[hybrid DFT (HSE06)] bixbyite Y2O3, C_{i} (remark: a lower state may be missing; this method missed its lab check): highest stable charge = 4 e, lowest stable charge = -2 e
[r2SCAN with HSE06 band edges] alpha-quartz SiO2 (space group P3221, no. 154), Cd_{Si} (remark: a further charge may be stable): highest stable charge = 0.00 e, lowest stable charge = -2 e
[hybrid DFT (HSE06)] cristobalite-like GeSe2 (space group I-42d, no. 122), Sb_{Ge} (remark: this method missed its lab check): highest stable charge = 1 e, lowest stable charge = -1 e
[r2SCAN with HSE06 band edges] zircon (ZrSiO4), H_{i} (remark: a lower state may be missing): highest stable charge = 1 e, lowest stable charge = -1 e
[DD-RSH-CAM] zinc-blende GeSi, S_{Ge} (remark: a further charge may be stable): highest stable charge = 2 e, lowest stable charge = 0.00 e
[DD-RSH-CAM] cubic SrTiO3 (space group Pm-3m), Sn on Sr's site (remark: a further charge may be stable): highest stable charge = 2 e, lowest stable charge = 0.00 e
[DD-RSH-CAM] β-Si3N4 (space group P63/m), interstitial Mn (remark: a lower state may be missing; this method missed its lab check): highest stable charge = 2 e
[hybrid DFT (HSE06)] α-Ge, Ca_{Ge} (remark: a further charge may be stable; this method missed its lab check): highest stable charge = 0.00 e, lowest stable charge = -2 e